| Crystal | Space group | System | Functional | Remark | Result |
|---|---|---|---|---|---|
| gaseous AlMe2(O2CH) | - | name: (formato)dimethylaluminium | ωB97X-D3(BJ) | - | distance from central Al to ligand C 1.943 Å; distance from central Al to ligand O 1.939 Å; θ(C–Al–C) 126 °; θ_C-Al-O 112 °; θ(O–Al–O) 68 ° |
| gallium- and lanthanum-codoped wurtzite AlN, with 12.5% and 12.5% of cation sites occupied, respectively | - | unstressed single-domain crystal, disorder represented by a single Al₃₆Ga₆La₆N₄₈ quasirandom cell | GGA-PBEsol | the same calculation in r2SCAN+rVV10 missed its lab check | piezoelectric coefficient d33 8.0 pm/V; piezoelectric coefficient d31 -3.4 pm/V; piezoelectric coefficient d15 -7.6 pm/V; clamped-film piezoelectric coefficient d33,f along c 5.45 pm/V |
| cubic zinc(II) sulfide | - | nearest-neighbor Na_Zn–Hᵢ pair, charge 0, C3v symmetry, local vibrational mode: the highest of 8, mainly a stretch of S-H | r²SCAN | - | deuterium isotopic shift Δν in the harmonic approximation (D substituted for the defect H) -740.4 1/cm; ν(H)/ν(D) (harmonic, H → D at the defect) 1.393; isotopic shift of the harmonic frequency on replacing ³²S with ³⁴S at one site 1.35 Å from the H atom of the defect -2.3 1/cm |
| unsupported (112) nanosheet comprising 8 cationic layers of t-Hf₀.₅Zr₀.₅O₂ (P42/nmc) | - | indexed on a 3.6 × 3.6 × 5.2 Å cell, Hf and Zr in alternate planes, with 1 × (3 O replaced by 2 N) on each face per 37 Å² cell | r²SCAN+rVV10 | not checked against measurements; it may have no barrier to the lower form; only metastable | interlayer relaxation between cation layers 7 and 8 relative to the bulk (numbered from the surface with the higher vacuum level) -21.4 % |
| In-Ga-O in the amorphous phase (In:Ga at. ratio 1:1) | - | Ga atom (bonded to 4 O; 2.75 Å from the defect) at interstitial H (charge +1; as a hydroxyl; nearest metals In at 2.7 Å, In at 2.7 Å, Ga at 2.8 Å, In at 2.8 Å and In at 2.9 Å) | r²SCAN | not checked against measurements; a learned potential made the glass; includes a lasting rearrangement of the glass; without the cell's charged background, about 0.2 eV higher per unit of positive charge; with the core hole its sign may differ | initial-state Ga 1s binding energy relative to the average for gallium in the defect-free film -0.07 eV; initial-state chemical shift of the Ga 1s XPS binding energy from the same atom's defect-free value 0.07 eV |
| wurtzite aluminum nitride | - | C_Al, charge -2, spin 1/2, about Cs symmetry, nucleus: N with 4 Al at 1.83 to 1.89 Å, 2.75 Å from the atom with the most spin | r²SCAN on HSE06 geometries | this charge is never the stable one | ¹⁴N quadrupole coupling constant e²qQ/h -0.52 MHz; atomic spin population (Voronoi partitioning) 0.023 electrons |
| CO adsorbate on the Co/Si-terminated CoSi₂(110) facet | - | - | optB88-vdW//rev-vdW-DF2 | the same calculation in rev-vdW-DF2 missed its lab check on binding energies | adsorption free energy in the harmonic approximation at 200 °C and 10 Pa -0.55 eV; adsorption free energy in the harmonic approximation at 300 °C and 10 Pa -0.32 eV; adsorption free energy in the harmonic approximation at 400 °C and 10 Pa -0.10 eV |
| amorphous Si₃N₄ with 4.3 NH₂ and 4.3 NH per 100 Å² of surface | - | reaction [C5H9O2]* + Mo(CO)6 → [C5H9O2]Mo(CO)5* + CO at a full inhibitor layer of pivalic acid (bound by tBuCOOH + NH2* → C5H9O2* + NH3; 3.4 per nm²), less one molecule per cell,, at a gas pressure of 10 Pa, in a 1.16 nm² simulation cell | transition-state theory on rev-vdW-DF2//r²SCAN+rVV10 | not checked against measurements; its edge-sharing tetrahedra may be unusually reactive; one patch of a glass that a learned potential made; the slab has a lower form; with estimated vibrations | log10 of the net rate per site in s⁻¹ at 150 °C, ignoring competing reactions -12.2; log10 of the net rate per site in s⁻¹ at 250 °C, ignoring competing reactions -9.9; log10 of the net rate per site in s⁻¹ at 350 °C, ignoring competing reactions -8.2 |
| rutile TiO2 with 7 Ge for Ti in 8 formula units | - | one quasi-random cell, stress-free, space group Immm, the ideal rutile cell's axes a ≤ b | GGA-PBEsol | the same calculation in r2SCAN+rVV10 missed its lab check; undoped rutile TiO2 comes out much too soft | soft-mode frequency (E ∥ a) 93 1/cm; soft-mode frequency along the b axis 93 1/cm; soft-mode frequency (E ∥ c) 448 1/cm; Δε_soft/ε_ion along a 0.19; Δε_soft/ε_ion along b 0.19; proportion of the ionic dielectric response along c arising from the soft phonon 0.94 |
| RuCp2 adsorbed on Si(111), with one CH3 on each top Si atom | - | coverage 0.87 × 10¹⁴ cm⁻², molecular state | r²SCAN+rVV10 | - | slab deformation energy 0.00 eV; molecular deformation energy on adsorption 0.00 eV; interaction energy (E_int) of the distorted fragments, adsorbate and surface -0.39 eV; Ec^nl contribution to E_ads -0.31 eV |
| dissociative ionization of gaseous HNC into NH + C⁺ + 2 e⁻ by electron impact | - | parent molecule: hydrogen isocyanide | ωB97M-V//ωB97X-D3(BJ) | - | 0 K thermochemical threshold energy 20.44 eV |
| process e⁻ + WF₅(SH) → WF₅ + SH⁻ (dissociative attachment, gas phase) | - | - | PBE0-D3(BJ)//ωB97X-D3(BJ) | not checked against measurements | 0 K thermochemical threshold energy 0.18 eV |
| gaseous ZnCl2(NCMe) | - | name: (acetonitrile)dichlorozinc | ωB97M-V//ωB97X-D3(BJ) | not checked against measurements | vertical ionisation energy (VIE) 10.39 eV; AIE 9.58 eV; AEA to a weakly bound anionic complex of fragments 1.00 eV; anion vertical detachment energy (anion consists of loosely bound fragments) 2.84 eV |
| c-C5H6/Ti₅Si₃(0001) (Si/Ti-terminated) | - | - | RPBE//rev-vdW-DF2 | the same calculation in rev-vdW-DF2 missed its lab check; its magnetic state may differ from rev-vdW-DF2's; the program warned about an electronic state | chemisorption or physisorption energy (negative if bound) -0.77 eV; formation energy relative to CH₄(g) and H₂(g) 5.73 eV |
| quartz (silicon dioxide) | P3₂21, No. 154 | Be_Si | r²SCAN | this charge state isn't settled | Be–O nearest-neighbour bond length for charge +3 1.53 Å; off-center displacement of Be (charge state +3) 2.23 Å; Be–O nearest-neighbour bond length for charge +2 1.46 Å; off-center displacement of Be (charge state +2) 1.84 Å; Be–O nearest-neighbour bond length for charge 0 1.58 Å; off-center displacement of Be (charge state 0) 0.06 Å |
| reaction Al(CH3)* → Al* + CH3* on Al/Ni-terminated NiAl(110) precovered with 12.8 Al per nm² | - | in-plane cell area 0.94 nm² | harmonic transition-state theory on RPBE//rev-vdW-DF2 | the surface itself rearranges | log₁₀(k_−1/s⁻¹), reverse step, per site with θ = 1 for each reacting adsorbate, T = 300 °C 8.4 |
| amorphous phase of InGaZnO₄ (3 K/ps quench) | - | Zn atom (bonded to 5 O; 2.84 Å from the defect) at interstitial H (charge -1; as H on metal; nearest metals Zn at 1.6 Å, Ga at 2.0 Å, Zn at 2.2 Å, Zn at 2.8 Å and Ga at 2.9 Å) | r²SCAN | such values missed their lab check; a learned potential made the glass; usually not the lowest form at this charge | C_Q(⁶⁷Zn) 17.1 MHz; electric field gradient asymmetry parameter 0.44 |
| reaction Ru(CH3NC(CH3)NCH2)(Me-amd)(CO)2* → Ru(Me-amd)(CO)2* + CH3NC(CH3)NCH2* on Al-terminated RuAl(100) | - | Me-amd: N,N'-dimethylacetamidinate | r²SCAN+rVV10//rev-vdW-DF2 | this method puts whole depositions too far uphill | ΔE of reaction with adsorbates at infinite separation -1.38 eV |
| N2H4 adsorbed on TiN(111), with a full layer of O in the places of the next N, and H on one O in three | - | coverage 1.08 per nm², intact | r²SCAN+rVV10 | an idealized termination; at best metastable, as a reacted form is lower in r2SCAN+rVV10 | shortest O-H···N hydrogen bond length, from surface H to acceptor N 1.46 Å; largest change in d(N–H) from the free to the adsorbed molecule 0.010 Å; largest Δr(N–N) upon adsorption 0.003 Å |
| (2̄01) twin grain boundary in monoclinic HfO₂ | - | - | r²SCAN | not checked against measurements | grain boundary formation energy 1.540 J/m2; BFV (boundary free volume per unit area) 0.60 Å |
| S substituting for Si at the coincidence interface of Si-terminated NiSi2(111) with Si-terminated 3C-SiC(111) | - | one solute atom per 1.13 nm², matched at 9:13 surface cells, rotated by 13.9°, SiC strained by 2.9% and 2.9% | RPBE | the same calculation in r2SCAN missed its lab check; an idealized interface, with no sites tried inside the SiC; the conductor would break within itself first | Δ(2γ_int) per solute atom in the Rice-Wang model, solute on the NiSi₂ fracture surface (negative = embrittling) -0.34 eV |
| hydroxylated wurtzite ZnO(0001) with a bridging OH density of 5.6 × 10¹⁴ cm⁻² | - | surface Zn atom (bonded to 3 O, and to O of the adsorbate; 1.4 Å below the adsorbate-free surface's top heavy atom) beside the adsorbed product of the step O-GaEt2* + H2O → O-GaEt(OH)* + C2H6 (earlier: GaEt3 binds at O-H and loses Et as C2H6), surface coverage 0.92 nm⁻² | HSE06 ΔSCF on r²SCAN+rVV10 geometries | its lab check passed, but had no case like this; the slab has an unscreened polarization field; the slab's own field lowers the top's lines by roughly 0.2 eV against the substrate's; the product may have lower forms | ΔBE(Zn 2p3/2) vs. the substrate peak -0.02 eV |
| tungsten(III) chloride | R3̄, No. 148 | - | optB88-vdW//rev-vdW-DF2 | not checked against measurements; has imaginary modes; open d shells are described poorly without a U | enthalpy of formation -1.02 eV/atom |
| wurtzite gallium(III) nitride | P6₃mc, No. 186 | Cr_Ga, charge 0, spin 3/2, about C1 symmetry, nucleus: Cr with 4 N at 1.95 to 1.99 Å, part of the defect and with the most spin | PBEsol on HSE06 geometries | transition-metal guests' couplings missed their lab check; the orbital term is left out, and may be large | ⁵³Cr isotropic hyperfine parameter a 17.8 MHz; chromium-53 anisotropic hyperfine coupling T (A∥ = a_iso + 2T) 4.01 MHz |
| adsorbed H atom on W(110) | - | - | RPBE//rev-vdW-DF2 | the same calculation in rev-vdW-DF2 missed its lab check | formation energy with H₂(g) as the reference state -0.63 eV |
| interstitial O in amorphous In-Ga-Zn oxide (In:Ga:Zn = 4:1:1) | - | at a site where it rests at charge 0 as a peroxide ion, with O bonded to In at 2.15 Å, In at 2.37 Å, and O bonded to In at 2.15 Å, In at 2.28 Å, In at 2.38 Å, Fermi level at the conduction band minimum, against ½O2 | DD-PBE0 | a learned potential made the glass; not checked against measurements, and a related check on crystals missed; a single hole may be bound too weakly; one site in one model | E^f (q = -1) 0.57 eV |
| amorphous mixed oxide of indium, gallium and zinc in the atomic proportions 1:1:4 | - | Zn atom (bonded to 4 O; 2.58 Å from the defect) at interstitial H (charge +1; as a hydroxyl; nearest metals Ga at 2.4 Å, Zn at 2.6 Å, In at 2.6 Å, Ga at 3.1 Å and Ga at 3.5 Å) | r²SCAN | such values missed their lab check; a learned potential made the glass | C_Q(⁶⁷Zn) -21.7 MHz; electric field gradient asymmetry parameter 0.24 |
| diamond (carbon) | - | Tiᵢ, uncharged | HSE06 (partly with r²SCAN force constants) + T-matrix | not checked against measurements; from a small supercell, whose images affect the defect strongly | phonon frequency at the scattering resonance 9.7 THz |
| magnesium- and silicon-codoped wurtzite GaN, with 25% and 25% of cation sites occupied, respectively | - | fully relaxed, one Ga₂₄Mg₁₂Si₁₂N₄₈ SQS, uniform switching through the layered hexagonal (P6_3/mmc) structure | LDA | the same calculation in r2SCAN+rVV10 missed its lab check; real films switch at far lower fields | forward-switching intrinsic Ec, from the steepest gradient of the energy–polarization path 41.0 MV/cm; backward intrinsic coercive field (maximum-slope estimate from the switching path) 40.5 MV/cm |
| 5-layer stack of WSe2 in AbA CaC BcB CaC AbA stacking | - | stacking listed bottom to top, anions in uppercase | LDA | not checked against measurements | VBM energy with the top-side vacuum level set to zero -5.143 eV; EC − E_vac,top -4.166 eV |
| (001)-oriented polar orthorhombic HfO₂ film (space group Pca2_1) between two short-circuited CoAl(110) electrodes | - | 8 cation layers thick, CsCl-type CoAl strained to match the film, abrupt interfaces, single domain, polarization referenced to cubic fluorite | spin-polarized r²SCAN+rVV10 on geometries relaxed without spin | the same calculation in r2SCAN+rVV10 missed its lab check; the electrode is strained by up to 7.3%; includes any change in the interface's bonding | n-type Schottky barrier for P away from the electrode relative to P toward it -1.02 eV |
| amorphous In₂O₃ | - | In atom (with a share of the trapped electrons; neighbours O at 2.18, 2.22, 2.24, 2.32 and 2.36 Å; nearest metal In at 2.90 Å; 6.36 Å from the defect) at interstitial H (charge -1; as a hydroxyl; nearest metals In at 2.7 Å, In at 2.9 Å, In at 2.9 Å, In at 3.0 Å and In at 3.2 Å) | HSE06 ΔSCF on r²SCAN geometries | not checked against measurements; a learned potential made the glass; the structure isn't a minimum in HSE06; it may ionize in a larger cell; metals trap two of the electrons, and in HSE06 such forms are almost never as stable as charge +1; includes a lasting rearrangement of the glass; without the cell's charged background, about 0.2 eV higher per unit of positive charge | ΔBE(In 3d) relative to the In mean in the defect-free film -0.31 eV |